compound  symmetry  case  method  remark  result  experimental value
In$_{2}$N  P3m1  -  DFT (r2SCAN)  -  formation energy 0.00 eV per atom  -
Cr$_{2}$SnTe$_{5}$  P3  -  r²SCAN+rVV10  the magnetic order is undecided  maximum magnetic moment on an individual atom 3.18 Bohr magnetons; magnetization 0.28 T; absolute value of the spin polarization at E$_{F}$ 23 %; energy advantage of parallel spin alignment over the best alternative arrangement 0.0 meV per magnetic atom  -
Cu$_{2}$MnSiO$_{4}$  I$\bar{4}$2m  -  r²SCAN+U  -  formation energy -1.81 eV per atom  -
Sc$_{2}$RhO$_{5}$  C2/c  -  hybrid DFT (HSE06)  -  net spin moment 0.00 μ_B/atom  -
Sc$_{2}$O$_{3}$(0001) surface  R$\bar{3}$c  -  DFT (r2SCAN)  -  surface energy γ 1.72 J m-2  -
Sr$_{4}$CoN$_{3}$  P$\bar{6}$m2  -  DFT (r2SCAN)  the magnetic order is undecided  maximum magnetic moment on an individual atom 0.39 Bohr magnetons; magnetization 0.00 T; absolute value of the spin polarization at E$_{F}$ 15 %; energy advantage of parallel spin alignment over the best alternative arrangement 3 meV per magnetic atom  -
Ba$_{2}$NiPdO$_{5}$  P2$_{1}$/c  -  r²SCAN+U  -  density 6.10 g/cc; energy relative to competing phases 51 meV per atom  -
SrCa$_{2}$BiN$_{3}$  Imm2  -  DFT (r2SCAN)  -  formation energy -0.80 eV per atom  -
Zr$_{3}$Be$_{3}$Si$_{2}$B  Cmcm  -  DFT (r2SCAN)  -  density 4.98 g/cc; energy relative to competing phases 21 meV per atom; E$_{coh}$ 5.62 eV per atom; electronic density of states at the Fermi level N(E$_{F}$) 0.25 per eV per atom  -
Fe$_{2}$AsSe$_{3}$  Pm  compare: mixture  BEEF-vdW against the same mixture relaxed again  -  reaction energy for formation from competing phases with the BEEF-vdW functional 30 meV per atom  -
Li$_{5}$BO$_{4}$(101) surface  Pbca  -  DFT (r2SCAN)  -  surface energy γ 0.82 J m-2  -
TaN  P63/mmc  -  DFT (r2SCAN)  -  K$_{0}$ 360 GPa  TaN (phase not stated): bulk modulus = 288 GPa
BiNbO4  P213  -  DFT (r2SCAN)  -  clamped-ion permittivity ε$_{∞}$ computed with the r2SCAN functional 4.39  -
Ni2B  I4/mcm  -  DFT (r2SCAN)  -  energy released in the reaction with solid sulfur 0.68 eV per S atom; first-step mass gain due to S uptake 75.0 %  -
FePdAl2  Fm-3m  -  DFT (LDA)  the magnetic order is undecided  net spin moment 0.00 μ_B/atom  -
Ni$_{2}$ScNbO$_{6}$  R3  -  r²SCAN+U  -  mean atomic volume 10.9 Å³/atom  -
Co$_{10}$SnB$_{3}$  Fm$\bar{3}$m  -  DFT (r2SCAN)  -  calculated bandgap energy 0.00 eV  -
LiV$_{5}$O$_{7}$F  R3m  -  a test of r²SCAN+U's magnetic order (no splitting calculated)  -  HSE06 mean altermagnetic band splitting 0.000 eV  -
VNi$_{3}$P$_{3}$  Pmmn  -  r²SCAN+rVV10  -  maximum magnetic moment on an individual atom 0.98 Bohr magnetons; magnetization 0.00 T; absolute value of the spin polarization at E$_{F}$ 0.00 %  -
Mo$_{5}$Si$_{2}$  P4$_{2}$/mmc  -  DFT (r2SCAN)  -  mean atomic volume 14.5 Å³/atom  -
SmPd2Al2  P4/nmm  -  DFT (r2SCAN)  -  formation energy -0.90 eV per atom  -
LaScC$_{2}$  C2/m  no spin  r²SCAN+rVV10  -  mean atomic volume 17.2 Å³/atom  -
Mg3V7Si5O20  C2/m  -  r²SCAN+U  -  calculated smallest valence-to-conduction band separation at the same k-point 2.49 eV  -
BaSrZrO$_{4}$  P$\bar{1}$  -  DFT (r2SCAN)  -  formation energy -3.39 eV per atom  -